According to r2SCAN, the (101) face of monoclinic ordered AgInSe₀.₅S₁.₅ (C2) has an energy of adsorption of CO (r²SCAN meta-GGA) of -0.31 eV, an energy of adsorption of H₂O (r²SCAN meta-GGA) of -1.02 eV and a r²SCAN relative adsorption energy ΔΔE_ads(CO − H₂O) of 0.71 eV. According to r2SCAN, the (121) face of tetragonal Pd₄Mn (I4/m) has an energy of adsorption of CO (r²SCAN meta-GGA) of -2.076 eV. At the r2SCAN level, the (100) surface of TiB (Pnma) (slab: large) shows an energy of adsorption of CO (r²SCAN meta-GGA) of -3.44 eV. According to r2SCAN, the (111) face of half-Heusler ZnNiSb has an energy of adsorption of CO (r²SCAN meta-GGA) of -1.72 eV. At the r2SCAN level, the (010) surface of Pd3Sn2Sb (Cmcm) shows an energy of adsorption of CO (r²SCAN meta-GGA) of -0.66 eV. According to r2SCAN, the (010) face of orthorhombic GaRuMg (Cmcm) has an energy of adsorption of CO (r²SCAN meta-GGA) of -1.43 eV. According to r2SCAN, the (111) surface of ZrMnPd6 (Fm-3m) (slab: large) has an energy of adsorption of CO (r²SCAN meta-GGA) of -2.001 eV. At the r2SCAN level, the (001) face of tetragonal AlW (P4/nmm) (slab: large) shows an energy of adsorption of CO (r²SCAN meta-GGA) of -1.219 eV. According to r2SCAN, the (100) face of rocksalt TaC (Fm3̄m) has an energy of adsorption of CO (r²SCAN meta-GGA) of -0.86 eV. According to r2SCAN, the (0001) surface of Pt3Sb4Se2 (P31m) has an energy of adsorption of CO (r²SCAN meta-GGA) of -0.21 eV.